{"formula": "tetragonal LaAuSe", "sg": "P4/nmm", "xc": "r2SCAN+rVV10", "mean interband ε2 from 800 to 2500 nm": 19}
{"formula": "hexagonal Zr2NiAl3", "sg": "P63/mmc", "xc": "DFT (r2SCAN)", "elastic constant (C11) [GPa]": 250, "elastic constant (C12) [GPa]": 62.5, "elastic constant (C13) [GPa]": 74.9, "elastic constant (C33) [GPa]": 243, "elastic constant (C44) [GPa]": 88.9}
{"formula": "RbPbSb", "sg": "P63mc", "xc": "r2SCAN+rVV10", "calculated least direct gap with spin-orbit coupling [eV]": 0.27}
{"formula": "Sc6IrZn5", "sg": "Cmmm", "xc": "DFT (r2SCAN)", "bulk modulus [GPa]": 93}
{"formula": "monoclinic FePSe", "sg": "P21/c", "xc": "r2SCAN shifted to the HSE06 gap", "refractive index at 589 nm (at 43° from c)": 4.45, "refractive index at 589 nm (at 20° from a)": 4.59, "refractive index at 589 nm (along b)": 5.05}
{"formula": "monoclinic Zn2Fe3VO8", "sg": "C2/m", "xc": "r2SCAN+U", "field gradient Vzz (Zn) [×10²¹ V/m²]": -0.73, "field gradient's asymmetry (Zn)": 0.02, "quadrupole coupling size (Zn) [MHz]": 2.14, "highest NQR line (Zn) [MHz]": 0.643, "field gradient Vzz (V) [×10²¹ V/m²]": -7.83, "field gradient's asymmetry (V)": 0.18}
{"formula": "monoclinic Cs3GeS3", "sg": "C2/m", "xc": "r2SCAN+rVV10", "gap slope with pressure [meV/GPa]": 53.4, "calculated gap slope with log volume [eV]": -1.13, "calculated least direct gap slope with log volume [eV]": -1.21, "hydrostatic bulk modulus [GPa]": 21.2}
{"formula": "orthorhombic Sr2Pb2CuFeO6", "sg": "Pnc2", "xc": "r2SCAN+U", "electrons per atom (filled shells, Pb 6s)": 1.7, "band centre from the valence band top (filled shells, Pb 6s) [eV]": -6.99, "electrons per atom (filled shells, Pb 6p)": 1.3, "band centre from the valence band top (filled shells, Pb 6p) [eV]": -3.63, "electrons per atom (filled shells, Cu 3d)": 9.6, "band centre from the valence band top (filled shells, Cu 3d) [eV]": -2.01}
{"formula": "V4(P4O13)(PO4)(P2O7)", "sg": "P-1", "xc": "r2SCAN+U", "mean Bader charge (V) [e]": 2.14, "mean Bader charge (P) [e]": 3.90, "mean Bader charge (O) [e]": -1.49}
{"formula": "tetragonal TaNbSi2As2", "sg": "P4mm", "xc": "DFT (r2SCAN)", "mean Bader basin volume (Ta) [Å³]": 13.7, "mean Bader basin volume (Nb) [Å³]": 13.6, "mean Bader basin volume (Si) [Å³]": 15.2, "mean Bader basin volume (As) [Å³]": 19.5}
{"formula": "orthorhombic WNi6Sb", "sg": "Pmm2", "xc": "DFT (r2SCAN)", "states at Fermi level with spin-orbit coupling [per eV per atom]": 0.63}
{"formula": "rhombohedral CoPdO3", "sg": "R-3", "xc": "r2SCAN+U", "shear modulus [GPa]": 69.2, "Young's modulus [GPa]": 185, "Poisson ratio": 0.34, "density [g/cm³]": 6.74, "hydrostatic bulk modulus [GPa]": 188, "universal anisotropy index": 0.31}